Relaxed structures from a DFT study of Co on Zr's site in HfZrO4 (P-1)

They can include metastable forms and reference structures, such as a clean host or a free molecule. Learned potentials proposed many of the starting structures, and made any amorphous part.

A periodic cell (CoHf24O96Zr23, atomic moments summing to 1 μB), relaxed in r2SCAN:
144
Lattice="4.2063 -10.4216 -5.2528 -4.2767 -10.3946 5.2606 -6.9153 -0.0147 -10.4522" pbc="T T T"
Zr -3.576 -10.652 -14.155
O -2.356 -9.173 -12.878
O -4.312 -11.315 -12.285
Co -0.78 -10.284 -12.288
O -4.309 -6.122 -12.271
Hf -3.092 -12.74 -11.534
Hf -3.1 -7.666 -11.523
O -4.849 -13.88 -11.263
O -4.86 -8.695 -11.259
O -6.73 -16.904 -10.562
O -6.721 -11.7 -10.572
O -1.568 -11.59 -10.603
O -6.722 -6.499 -10.572
O -6.677 -1.287 -10.551
O -2.213 -8.991 -10.164
O -3.893 -12.142 -9.659
O -3.944 -6.902 -9.673
O -3.923 -17.377 -9.646
Hf -5.608 -13.23 -9.383
Hf -0.54 -8.103 -9.393
Hf -5.616 -8.027 -9.369
Hf -5.564 -2.818 -9.374
Hf -5.642 -18.438 -9.329
Zr -2.729 -15.841 -8.952
Zr -2.694 -10.605 -8.966
Zr -2.701 -5.451 -8.955
Zr -7.867 -15.851 -8.915
Zr -7.848 -10.639 -8.929
Zr -7.83 -5.427 -8.932
O -4.459 -14.752 -8.663
O 0.691 -9.559 -8.672
O -4.413 -4.322 -8.651
O -4.471 -9.541 -8.648
O -6.266 -11.776 -7.955
O -1.126 -11.784 -7.965
O -1.134 -6.602 -7.979
O -6.25 -6.549 -7.955
O -6.301 -17.012 -7.945
O -6.084 -1.288 -7.926
O -6.762 -14.273 -7.719
O -1.649 -14.275 -7.733
O -6.765 -9.051 -7.711
O -1.591 -9.09 -7.675
O -6.72 -3.787 -7.728
O -3.484 -16.533 -7.049
O -8.569 -11.295 -7.01
O -3.437 -11.298 -7.025
O 1.703 -11.315 -7.047
O -8.555 -6.088 -7.007
O -3.423 -6.087 -7.023
Zr -5.155 -10.192 -6.754
Zr -5.151 -4.976 -6.75
Zr -5.192 -15.401 -6.739
Zr -0.02 -10.207 -6.742
Hf -2.359 -18.065 -6.35
Hf -7.389 -12.806 -6.31
Hf -2.275 -12.804 -6.326
Hf -7.383 -7.592 -6.301
Hf -2.249 -7.602 -6.315
O -4.156 -19.249 -6.127
O -9.107 -13.878 -6.006
O -3.986 -13.898 -6.027
O -9.083 -8.698 -5.968
O -3.969 -8.673 -6.024
O 1.177 -8.695 -6.032
O -3.952 -3.464 -6.038
O -0.761 -16.931 -5.373
O -0.682 -6.487 -5.35
O -5.849 -16.879 -5.335
O -5.808 -11.7 -5.338
O -0.705 -11.706 -5.345
O -5.818 -6.476 -5.335
O -1.177 -14.361 -5.118
O -6.311 -14.335 -5.099
O -6.288 -9.132 -5.101
O -1.149 -9.138 -5.094
O -6.264 -3.898 -5.104
O -1.157 -3.923 -5.129
O -3.094 -17.416 -4.496
O 2.121 -6.932 -4.461
O -3.027 -12.164 -4.413
O 2.123 -12.151 -4.432
O -8.127 -12.143 -4.413
O -3.005 -6.947 -4.415
O -2.974 -1.743 -4.435
Hf -4.741 -13.246 -4.133
Hf 0.394 -13.237 -4.149
Hf -4.718 -8.021 -4.131
Hf 0.418 -8.027 -4.142
Hf -4.711 -2.78 -4.142
Zr -1.866 -15.884 -3.741
Zr -6.907 -10.642 -3.72
Zr -1.827 -10.642 -3.707
Zr -1.817 -5.421 -3.704
O -3.584 -14.772 -3.443
O 1.569 -14.736 -3.436
O -8.657 -9.55 -3.381
O -3.563 -9.542 -3.418
O 1.623 -9.51 -3.423
O -3.551 -4.317 -3.426
O -0.268 -16.975 -2.747
O -5.415 -11.776 -2.699
O -0.24 -11.771 -2.737
O -5.379 -6.581 -2.716
O -0.231 -6.567 -2.736
O -0.756 -19.468 -2.479
O -5.869 -14.263 -2.473
O -0.754 -14.27 -2.507
O -5.87 -9.081 -2.479
O -0.714 -9.065 -2.493
O -0.707 -3.856 -2.502
O -2.583 -16.527 -1.827
O -7.76 -11.271 -1.808
O -2.552 -11.297 -1.791
O -2.544 -6.087 -1.796
Zr -4.295 -15.4 -1.51
Zr 0.852 -15.37 -1.518
Zr -4.272 -10.188 -1.492
Zr 0.867 -10.188 -1.521
Zr -4.273 -4.986 -1.506
Zr 0.895 -4.999 -1.526
Hf -1.389 -17.998 -1.076
Hf -1.373 -12.808 -1.086
Hf -1.362 -7.591 -1.085
Hf -1.335 -2.397 -1.075
Hf -6.522 -12.804 -1.05
O -3.096 -13.889 -0.796
O -3.081 -8.675 -0.79
O -3.058 -3.473 -0.789
O -4.938 -11.687 -0.095
O -0.276 -14.327 0.116
O -5.418 -9.134 0.133
O -0.273 -9.125 0.116
O -0.233 -3.923 0.115
O -0.294 -19.521 0.165
O -2.132 -12.144 0.811
O -2.127 -6.926 0.809
Hf -3.848 -13.219 1.108
Hf -3.84 -8.013 1.1
Zr -6.066 -10.625 1.554
O -2.676 -14.726 1.815
O -2.663 -9.518 1.821
O -4.471 -11.759 2.531
Zr -3.374 -10.174 3.743

A periodic cell (CoHf24O96Zr23, charge -3, atomic moments summing to 2 μB), relaxed in r2SCAN:
144
Lattice="4.2063 -10.4216 -5.2528 -4.2767 -10.3946 5.2606 -6.9153 -0.0147 -10.4522" pbc="T T T"
Zr -3.517 -10.641 -14.133
O -2.602 -9.016 -13.061
O -4.324 -11.3 -12.252
O -4.293 -6.124 -12.262
Hf -3.071 -7.687 -11.56
Hf -3.094 -12.764 -11.538
O -4.865 -13.873 -11.265
O -4.865 -8.682 -11.269
O -6.744 -16.886 -10.562
O -6.728 -11.698 -10.562
O -6.706 -6.501 -10.561
O -6.659 -1.292 -10.566
O -1.624 -11.778 -10.469
O -2.169 -9.045 -10.226
O -3.958 -12.118 -9.658
O -3.916 -6.934 -9.658
O -3.915 -17.379 -9.641
Hf -0.475 -8.098 -9.455
Hf -5.679 -18.434 -9.372
Hf -5.613 -13.228 -9.369
Hf -5.589 -8.045 -9.365
Hf -5.594 -2.847 -9.342
Zr -2.673 -10.634 -8.973
Zr -2.687 -5.469 -8.953
Zr -7.848 -15.855 -8.902
Zr -2.721 -15.859 -8.946
Zr -7.841 -10.645 -8.917
Zr -7.81 -5.442 -8.909
O -4.453 -14.743 -8.662
O 0.704 -9.573 -8.677
O -4.427 -4.375 -8.655
O -4.46 -9.556 -8.646
O -1.105 -6.596 -7.979
O -6.261 -1.453 -7.966
O -6.241 -16.948 -7.939
O -6.266 -11.78 -7.94
O -1.094 -11.775 -7.921
O -6.241 -6.599 -7.941
O -6.762 -14.261 -7.703
O -1.628 -14.256 -7.733
O -6.763 -9.077 -7.709
O -1.586 -9.094 -7.694
O -6.72 -3.897 -7.695
Co -4.994 -20.545 -7.134
O -3.419 -16.45 -7.008
O -8.549 -11.266 -6.967
O -3.425 -11.299 -7.021
O 1.725 -11.293 -7.03
O -3.403 -6.111 -7.019
O -8.515 -6.043 -6.983
Zr -5.174 -15.395 -6.731
Zr -5.162 -10.206 -6.725
Zr -0.015 -10.203 -6.746
Zr -5.134 -4.998 -6.726
Hf -2.334 -18.037 -6.304
Hf -7.392 -12.806 -6.275
Hf -2.257 -12.798 -6.314
Hf -7.382 -7.617 -6.295
Hf -2.227 -7.618 -6.322
O 1.171 -8.667 -6.056
O -9.177 -8.547 -6.149
O -4.021 -19.019 -6.047
O -9.12 -13.883 -6.022
O -3.978 -13.866 -6.028
O -3.944 -8.695 -6.023
O -3.943 -3.483 -6.027
O -0.667 -6.507 -5.353
O -5.835 -16.88 -5.33
O -0.696 -16.901 -5.34
O -5.829 -11.701 -5.321
O -0.679 -11.697 -5.328
O -5.794 -6.499 -5.329
O -6.298 -14.346 -5.094
O -1.161 -14.341 -5.114
O -6.273 -9.127 -5.111
O -1.137 -9.147 -5.096
O -6.269 -3.961 -5.096
O -1.111 -3.966 -5.106
O -3.017 -17.357 -4.397
O -8.118 -12.248 -4.36
O -2.997 -12.155 -4.409
O 2.133 -12.158 -4.432
O -2.987 -6.965 -4.414
O 2.144 -6.957 -4.441
O -2.94 -1.796 -4.377
Hf -4.742 -13.214 -4.118
Hf 0.423 -13.224 -4.149
Hf -4.728 -8.04 -4.132
Hf 0.435 -8.041 -4.141
Hf -4.716 -2.785 -4.14
O -8.771 -9.602 -3.81
Zr -1.828 -15.845 -3.71
Zr -1.811 -10.64 -3.691
Zr -1.81 -5.441 -3.706
Zr -7.07 -10.633 -3.602
O 1.575 -9.564 -3.451
O 1.572 -14.755 -3.447
O -3.557 -14.735 -3.422
O -3.535 -9.536 -3.414
O -3.536 -4.358 -3.424
O -0.243 -16.974 -2.729
O -5.272 -11.788 -2.699
O -0.231 -11.777 -2.724
O -5.342 -6.56 -2.725
O -0.215 -6.577 -2.732
O -0.762 -19.461 -2.516
O -5.871 -14.27 -2.476
O -0.726 -14.257 -2.489
O -0.719 -9.058 -2.484
O -5.857 -9.048 -2.491
O -0.693 -3.859 -2.486
O -2.55 -16.481 -1.783
O -2.524 -11.277 -1.764
O -2.516 -6.083 -1.772
O -7.555 -11.279 -1.713
Zr -4.292 -15.4 -1.508
Zr 0.868 -15.374 -1.51
Zr -4.293 -10.202 -1.511
Zr 0.881 -10.191 -1.524
Zr -4.259 -4.986 -1.51
Zr 0.904 -5.005 -1.519
Hf -1.379 -18.001 -1.089
Hf -6.498 -12.783 -1.059
Hf -1.37 -12.804 -1.071
Hf -1.354 -7.603 -1.072
Hf -1.319 -2.382 -1.066
O -3.088 -13.877 -0.789
O -3.076 -8.667 -0.798
O -3.049 -3.463 -0.798
O -4.905 -11.697 -0.068
O -0.322 -19.537 0.073
O -0.277 -14.33 0.127
O -5.393 -9.137 0.131
O -0.265 -9.134 0.126
O -0.241 -3.935 0.129
O -2.11 -12.174 0.846
O -2.096 -6.961 0.841
Hf -3.845 -13.232 1.121
Hf -3.831 -8.022 1.101
Zr -6.058 -10.638 1.544
O -2.67 -14.749 1.817
O -2.677 -9.569 1.781
O -4.464 -11.763 2.536
Zr -3.371 -10.159 3.742

A periodic cell (CoHf12O48Zr11, charge -3, atomic moments summing to 2 μB), relaxed in r2SCAN with forces of up to 0.25 eV/Å left:
72
Lattice="-6.0065 5.1987 -5.2178 -6.0416 -5.2094 -5.2139 -3.3502 0.0228 10.493" pbc="T T T"
O -8.438 -0.843 -6.999
Co -10.335 0.789 -7.008
Hf -7.403 -2.347 -6.307
Hf -7.391 2.817 -6.272
O -9.063 1.832 -5.973
O -6.29 -3.949 -5.152
O -11.007 -1.368 -5.172
O -6.274 1.274 -5.078
O -11.489 1.349 -4.969
O -8.112 -1.77 -4.361
O -8.095 3.463 -4.361
Hf -9.877 -2.777 -4.117
Hf -9.82 2.355 -4.133
Zr -12.03 -0.211 -3.691
Zr -6.935 -0.235 -3.66
O -8.652 0.865 -3.369
O -5.32 -1.324 -2.695
O -5.425 3.786 -2.746
O -6.076 -3.771 -2.602
O -10.45 -1.343 -2.632
O -5.84 1.341 -2.452
O -10.948 1.342 -2.414
O -2.497 -0.817 -1.769
O -7.628 -0.876 -1.737
O -12.783 -0.847 -1.731
O -7.666 4.349 -1.747
Zr -4.265 0.229 -1.485
Zr -14.527 0.255 -1.475
Zr -9.359 0.231 -1.437
Hf -6.42 -2.445 -1.055
Hf -6.424 2.892 -1.05
O -8.227 -3.438 -0.777
O -8.167 1.758 -0.758
O -3.087 1.779 -0.811
O -4.895 -1.265 -0.078
O -10.064 -1.256 -0.035
O -5.395 1.249 0.142
O -10.502 1.31 0.168
O -7.289 3.528 0.843
O -12.361 -1.793 0.884
O -7.243 -1.711 0.85
Hf -8.955 -2.791 1.13
Hf -8.947 2.41 1.124
Zr -6.043 -0.218 1.549
Zr -0.878 -0.21 1.543
Zr -11.258 -0.209 1.644
O -12.953 0.828 1.59
O -7.812 -4.321 1.824
O -2.705 0.836 1.785
O -7.772 0.901 1.838
O -4.479 -1.363 2.525
O -9.586 3.885 2.53
O -9.495 -1.346 2.553
O -10.126 -3.809 2.753
O -10.076 1.396 2.785
O -4.975 1.393 2.76
O -6.742 -0.816 3.501
Zr -3.36 0.25 3.715
Zr -8.509 0.241 3.757
Hf -5.597 -2.378 4.181
Hf -5.588 2.845 4.193
O -7.356 -3.372 4.382
O -7.319 1.775 4.447
O -4.037 -1.245 5.137
O -9.122 3.948 5.15
O -9.161 -1.244 5.187
O -4.499 1.3 5.366
O -6.342 -1.731 6.094
Hf -8.097 -2.811 6.376
Hf -8.079 2.421 6.385
Zr -5.164 -0.193 6.78
O -6.904 0.882 7.06

A periodic cell (CoHf12O48Zr11, charge +1), relaxed in HSE06:
72
Lattice="-6.0065 5.1987 -5.2178 -6.0416 -5.2094 -5.2139 -3.3502 0.0228 10.493" pbc="T T T"
O -8.646 -0.903 -7.055
Co -10.235 0.026 -7.033
Hf -7.385 -2.394 -6.288
O -9.206 1.429 -6.104
O -10.917 -1.073 -5.466
O -6.263 1.268 -5.108
O -6.283 -3.919 -5.044
O -11.503 1.483 -4.864
O -8.136 3.441 -4.5
O -8.121 -1.707 -4.437
Hf -9.822 -2.794 -4.112
Hf -9.882 2.404 -4.025
Zr -6.934 -0.224 -3.681
Zr -12.034 -0.147 -3.702
O -8.632 0.902 -3.419
O -10.49 -1.325 -2.751
O -5.372 -1.393 -2.698
O -5.212 3.921 -2.732
O -5.788 1.391 -2.493
O -5.712 -4.007 -2.355
O -10.903 1.353 -2.377
O -7.669 4.266 -1.876
O -2.575 -0.987 -1.828
O -12.8 -0.883 -1.794
O -7.657 -0.897 -1.814
Zr -14.475 0.244 -1.456
Zr -9.325 0.228 -1.472
Zr -4.24 0.228 -1.503
Hf -6.418 2.881 -1.066
Hf -6.445 -2.422 -1.017
O -3.03 1.695 -0.778
O -8.171 -3.511 -0.739
O -8.144 1.729 -0.746
O -10.038 -1.261 -0.103
O -4.893 -1.227 -0.087
O -5.354 1.338 0.143
O -10.472 1.285 0.204
O -12.344 -1.697 0.823
O -7.287 -1.628 0.795
O -7.173 3.543 0.789
Hf -8.948 -2.807 1.126
Hf -8.89 2.408 1.123
Zr -6.046 -0.192 1.548
Zr -0.931 -0.235 1.515
Zr -11.138 -0.213 1.553
O -2.583 0.927 1.839
O -7.757 -4.261 1.901
O -12.906 0.843 1.936
O -7.716 0.938 1.89
O -4.473 -1.325 2.537
O -9.647 -1.327 2.552
O -9.563 3.871 2.556
O -10.077 -3.855 2.812
O -10.048 1.356 2.786
O -4.897 1.358 2.764
O -6.791 -0.903 3.439
Zr -3.346 0.241 3.737
Zr -8.477 0.229 3.764
Hf -5.565 2.85 4.141
Hf -5.586 -2.373 4.207
Hf -10.631 2.845 4.164
O -7.269 1.72 4.488
O -7.271 -3.512 4.556
O -9.139 -1.264 5.169
O -4.014 -1.252 5.15
O -9.141 3.944 5.156
O -4.463 1.285 5.385
O -6.335 -1.724 6.087
Hf -7.987 2.386 6.348
Hf -8.064 -2.801 6.403
Zr -5.128 -0.213 6.792
O -6.833 0.889 7.097

A periodic cell (CoHf12O48Zr11, net moment 1 μB), relaxed in HSE06 with forces of up to 0.25 eV/Å left:
72
Lattice="-6.0065 5.1987 -5.2178 -6.0416 -5.2094 -5.2139 -3.3502 0.0228 10.493" pbc="T T T"
O -8.637 -0.857 -7.061
Co -10.139 0.138 -7.025
Hf -7.384 -2.395 -6.291
Hf -7.417 2.752 -6.331
O -9.221 1.568 -6.12
O -10.905 -1.148 -5.348
O -6.286 -3.922 -5.063
O -6.258 1.257 -5.108
O -11.554 1.437 -4.875
O -8.139 3.427 -4.477
O -8.11 -1.715 -4.43
Hf -9.839 -2.776 -4.122
Hf -9.87 2.331 -4.12
Zr -12.028 -0.173 -3.682
Zr -6.928 -0.221 -3.691
O -8.628 0.879 -3.388
O -5.36 -1.363 -2.72
O -10.479 -1.345 -2.702
O -5.201 3.939 -2.712
O -5.791 1.408 -2.493
O -5.692 -3.955 -2.404
O -10.907 1.328 -2.395
O -7.645 4.286 -1.864
O -12.805 -0.891 -1.772
O -7.637 -0.896 -1.802
O -2.553 -0.908 -1.819
Zr -14.504 0.211 -1.456
Zr -9.308 0.234 -1.469
Zr -4.243 0.235 -1.51
Hf -6.385 2.898 -1.051
Hf -6.426 -2.433 -1.035
O -8.182 -3.503 -0.764
O -8.129 1.737 -0.751
O -3.049 1.732 -0.801
O -10.024 -1.262 -0.087
O -4.91 -1.232 -0.106
O -5.356 1.317 0.141
O -10.467 1.282 0.188
O -12.334 -1.71 0.837
O -7.279 -1.655 0.808
O -7.195 3.536 0.803
Hf -8.934 -2.822 1.122
Hf -8.889 2.409 1.117
Zr -11.104 -0.223 1.544
Zr -6.033 -0.216 1.536
Zr -0.91 -0.243 1.51
O -2.584 0.909 1.815
O -7.784 -4.306 1.891
O -12.854 0.873 1.897
O -7.727 0.917 1.877
O -4.471 -1.358 2.502
O -9.592 3.842 2.546
O -9.633 -1.35 2.557
O -10.089 -3.862 2.808
O -10.06 1.32 2.783
O -4.904 1.346 2.755
O -6.778 -0.897 3.442
Zr -3.342 0.229 3.711
Zr -8.47 0.238 3.766
Hf -5.579 -2.385 4.18
Hf -5.553 2.839 4.153
O -7.285 -3.514 4.533
O -7.272 1.73 4.476
O -4.012 -1.255 5.126
O -9.139 -1.263 5.157
O -9.162 3.93 5.162
O -4.464 1.282 5.376
O -6.323 -1.733 6.081
Hf -8.011 2.412 6.345
Hf -8.059 -2.789 6.393
Zr -5.135 -0.21 6.785
O -6.853 0.884 7.073

A periodic cell (CoHf12O48Zr11, charge -1, net moment 4 μB), relaxed in HSE06 with forces of up to 0.19 eV/Å left:
72
Lattice="-6.0065 5.1987 -5.2178 -6.0416 -5.2094 -5.2139 -3.3502 0.0228 10.493" pbc="T T T"
O -8.585 -0.891 -7.024
Co -10.114 0.265 -6.781
Hf -7.385 -2.38 -6.296
Hf -7.375 2.801 -6.301
O -9.119 1.697 -6.014
O -10.908 -1.243 -5.317
O -6.269 -3.938 -5.093
O -6.261 1.263 -5.09
O -11.433 1.326 -5.012
O -8.103 -1.736 -4.403
O -8.105 3.47 -4.424
Hf -9.847 -2.792 -4.12
Hf -9.827 2.363 -4.115
Zr -12.024 -0.2 -3.699
Zr -6.919 -0.231 -3.675
O -8.621 0.877 -3.377
O -5.338 -1.363 -2.713
O -10.472 -1.336 -2.692
O -5.366 3.812 -2.75
O -5.807 -3.891 -2.468
O -5.806 1.324 -2.467
O -10.923 1.342 -2.43
O -12.794 -0.879 -1.781
O -7.643 -0.898 -1.782
O -2.535 -0.893 -1.819
O -7.662 4.319 -1.797
Zr -14.501 0.228 -1.473
Zr -9.337 0.228 -1.469
Zr -4.243 0.221 -1.5
Hf -6.434 -2.439 -1.059
Hf -6.407 2.874 -1.075
O -8.199 -3.476 -0.765
O -8.155 1.735 -0.762
O -3.044 1.718 -0.788
O -10.038 -1.261 -0.076
O -4.903 -1.256 -0.099
O -5.362 1.281 0.141
O -10.482 1.284 0.176
O -12.363 -1.709 0.842
O -7.236 -1.703 0.829
O -7.2 3.511 0.816
Hf -8.943 -2.808 1.124
Hf -8.908 2.405 1.117
Zr -6.034 -0.218 1.538
Zr -0.871 -0.217 1.548
Zr -11.182 -0.207 1.585
O -2.612 0.894 1.829
O -7.764 -4.306 1.856
O -12.851 0.913 1.89
O -7.742 0.895 1.854
O -9.607 -1.332 2.549
O -4.47 -1.34 2.513
O -9.58 3.87 2.53
O -10.076 -3.842 2.783
O -10.048 1.355 2.79
O -4.93 1.362 2.754
O -6.775 -0.879 3.446
Zr -3.346 0.24 3.715
Zr -8.479 0.238 3.759
Hf -5.582 -2.379 4.178
Hf -5.569 2.843 4.165
O -7.292 -3.485 4.488
O -7.287 1.736 4.463
O -4.017 -1.253 5.13
O -9.137 3.947 5.137
O -9.147 -1.25 5.161
O -4.476 1.287 5.374
O -6.334 -1.706 6.063
Hf -8.057 -2.823 6.389
Hf -8.046 2.408 6.366
Zr -5.142 -0.207 6.779
O -6.85 0.903 7.086

A periodic cell (CoHf12O48Zr11, charge -2, net moment 3 μB), relaxed in HSE06 with forces of up to 0.14 eV/Å left:
72
Lattice="-6.0065 5.1987 -5.2178 -6.0416 -5.2094 -5.2139 -3.3502 0.0228 10.493" pbc="T T T"
O -8.495 -0.902 -7.029
Co -10.222 0.188 -6.789
Hf -7.373 -2.367 -6.311
Hf -7.404 2.787 -6.281
O -9.075 1.746 -5.987
O -10.943 -1.29 -5.262
O -6.259 -3.955 -5.116
O -6.251 1.258 -5.082
O -11.464 1.335 -4.999
O -8.093 -1.752 -4.387
O -8.091 3.48 -4.396
Hf -9.848 -2.791 -4.121
Hf -9.805 2.345 -4.15
Zr -12.027 -0.202 -3.694
Zr -6.914 -0.241 -3.674
O -8.615 0.867 -3.366
O -5.318 -1.35 -2.713
O -10.465 -1.34 -2.675
O -5.373 3.81 -2.735
O -5.896 -3.844 -2.526
O -5.809 1.328 -2.463
O -10.923 1.328 -2.43
O -12.794 -0.876 -1.774
O -7.636 -0.896 -1.776
O -2.516 -0.86 -1.81
O -7.657 4.327 -1.782
Zr -14.512 0.227 -1.475
Zr -9.34 0.225 -1.462
Zr -4.24 0.226 -1.5
Hf -6.426 -2.448 -1.072
Hf -6.415 2.869 -1.059
O -8.21 -3.466 -0.776
O -8.154 1.73 -0.757
O -3.05 1.731 -0.792
O -10.043 -1.259 -0.07
O -4.899 -1.256 -0.105
O -5.365 1.266 0.144
O -10.479 1.291 0.17
O -12.363 -1.721 0.845
O -7.234 -1.702 0.828
O -7.225 3.515 0.826
Hf -8.941 -2.801 1.122
Hf -8.918 2.399 1.125
Zr -6.027 -0.228 1.538
Zr -11.205 -0.201 1.619
Zr -0.861 -0.2 1.55
O -7.772 -4.312 1.847
O -12.853 0.921 1.831
O -2.634 0.871 1.815
O -7.73 0.902 1.855
O -9.543 -1.332 2.539
O -4.47 -1.348 2.51
O -9.577 3.882 2.519
O -10.08 -3.837 2.769
O -10.033 1.366 2.791
O -4.932 1.366 2.756
O -6.76 -0.865 3.453
Zr -3.346 0.237 3.709
Zr -8.479 0.235 3.755
Hf -5.577 -2.384 4.171
Hf -5.568 2.845 4.173
O -7.305 -3.46 4.45
O -7.286 1.739 4.463
O -4.014 -1.251 5.124
O -9.142 -1.248 5.165
O -9.122 3.947 5.15
O -4.478 1.286 5.369
O -6.328 -1.701 6.06
Hf -8.05 -2.838 6.384
Hf -8.051 2.415 6.37
Zr -5.143 -0.204 6.776
O -6.854 0.903 7.081

A periodic cell (CoHf12O48Zr11, charge -3, net moment 2 μB), relaxed in HSE06 with forces of up to 0.15 eV/Å left:
72
Lattice="-6.0065 5.1987 -5.2178 -6.0416 -5.2094 -5.2139 -3.3502 0.0228 10.493" pbc="T T T"
Co -10.094 0.193 -7.085
O -8.401 -0.91 -6.975
Hf -7.343 -2.397 -6.296
Hf -7.404 2.798 -6.269
O -9.082 1.8 -6.007
O -10.975 -1.34 -5.182
O -6.26 -3.967 -5.132
O -6.259 1.251 -5.079
O -11.522 1.384 -4.919
O -8.07 -1.783 -4.352
O -8.078 3.478 -4.38
Hf -9.8 2.333 -4.168
Hf -9.848 -2.785 -4.107
Zr -12.02 -0.204 -3.684
Zr -6.923 -0.241 -3.653
O -8.626 0.853 -3.367
O -5.307 -1.335 -2.696
O -5.396 3.767 -2.746
O -5.968 -3.787 -2.58
O -10.45 -1.343 -2.639
O -10.919 1.314 -2.406
O -5.811 1.317 -2.45
O -7.628 -0.891 -1.755
O -2.504 -0.842 -1.799
O -7.645 4.341 -1.761
O -12.781 -0.862 -1.746
Zr -14.503 0.229 -1.481
Zr -4.239 0.225 -1.49
Zr -9.345 0.22 -1.437
Hf -6.414 -2.463 -1.064
Hf -6.409 2.876 -1.04
O -8.218 -3.456 -0.782
O -8.145 1.732 -0.755
O -3.056 1.745 -0.791
O -4.892 -1.256 -0.097
O -10.05 -1.263 -0.045
O -5.363 1.252 0.15
O -10.466 1.296 0.165
O -7.239 -1.692 0.839
O -7.253 3.524 0.836
O -12.356 -1.768 0.879
Hf -8.937 -2.796 1.131
Hf -8.926 2.394 1.123
Zr -6.028 -0.231 1.544
Zr -0.847 -0.203 1.566
O -12.864 0.93 1.563
Zr -11.262 -0.21 1.672
O -7.795 -4.341 1.829
O -2.651 0.838 1.811
O -7.734 0.904 1.855
O -4.473 -1.364 2.512
O -9.582 3.875 2.523
O -9.474 -1.355 2.563
O -10.091 -3.844 2.76
O -10.047 1.364 2.794
O -4.931 1.372 2.761
O -6.731 -0.828 3.47
Zr -8.485 0.227 3.747
Zr -3.343 0.234 3.712
Hf -5.581 -2.39 4.171
Hf -5.566 2.841 4.193
O -7.362 -3.377 4.36
O -7.297 1.748 4.455
O -4.015 -1.247 5.127
O -9.136 -1.242 5.186
O -9.108 3.951 5.153
O -4.481 1.284 5.371
O -6.331 -1.694 6.06
Hf -8.085 -2.797 6.365
Hf -8.063 2.396 6.371
Zr -5.144 -0.204 6.777
O -6.864 0.889 7.08

A periodic cell (CoHf12O48Zr11, charge -1), relaxed in HSE06 with forces of up to 0.13 eV/Å left:
72
Lattice="-6.0065 5.1987 -5.2178 -6.0416 -5.2094 -5.2139 -3.3502 0.0228 10.493" pbc="T T T"
O -8.57 -0.877 -7.046
Co -10.166 0.118 -7.031
Hf -7.393 -2.362 -6.306
Hf -7.456 2.742 -6.303
O -9.18 1.621 -6.066
O -10.915 -1.161 -5.332
O -6.279 -3.932 -5.071
O -6.256 1.256 -5.096
O -11.555 1.44 -4.871
O -8.102 -1.729 -4.407
O -8.121 3.447 -4.439
Hf -9.843 -2.774 -4.122
Hf -9.843 2.325 -4.141
Zr -12.03 -0.172 -3.682
Zr -6.921 -0.23 -3.681
O -8.62 0.872 -3.371
O -5.345 -1.361 -2.718
O -10.478 -1.342 -2.693
O -5.215 3.916 -2.717
O -5.8 1.393 -2.482
O -5.752 -3.931 -2.416
O -10.905 1.322 -2.391
O -12.809 -0.888 -1.773
O -7.633 -0.895 -1.789
O -2.547 -0.886 -1.81
O -7.643 4.302 -1.838
Zr -14.52 0.215 -1.455
Zr -9.312 0.236 -1.456
Zr -4.246 0.24 -1.505
Hf -6.422 -2.444 -1.045
Hf -6.383 2.905 -1.05
O -8.194 -3.491 -0.767
O -3.056 1.741 -0.798
O -8.133 1.741 -0.746
O -10.033 -1.262 -0.081
O -4.91 -1.228 -0.108
O -5.362 1.312 0.146
O -10.469 1.285 0.194
O -12.342 -1.718 0.834
O -7.275 -1.657 0.814
O -7.203 3.534 0.812
Hf -8.938 -2.813 1.123
Hf -8.9 2.408 1.129
Zr -6.03 -0.222 1.538
Zr -0.88 -0.219 1.529
Zr -11.141 -0.221 1.578
O -2.598 0.901 1.813
O -7.788 -4.306 1.884
O -12.874 0.856 1.886
O -7.721 0.92 1.878
O -4.472 -1.355 2.504
O -9.592 -1.338 2.546
O -9.593 3.862 2.536
O -10.095 -3.846 2.797
O -10.046 1.34 2.79
O -4.91 1.353 2.756
O -6.771 -0.888 3.45
Zr -3.344 0.231 3.708
Zr -8.474 0.239 3.766
Hf -5.58 -2.39 4.181
Hf -5.56 2.845 4.158
O -7.292 -3.5 4.51
O -7.275 1.731 4.475
O -4.015 -1.254 5.124
O -9.138 -1.259 5.163
O -9.155 3.936 5.164
O -4.47 1.281 5.374
O -6.323 -1.733 6.084
Hf -8.055 -2.822 6.401
Hf -8.029 2.42 6.353
Zr -5.139 -0.208 6.785
O -6.858 0.891 7.075
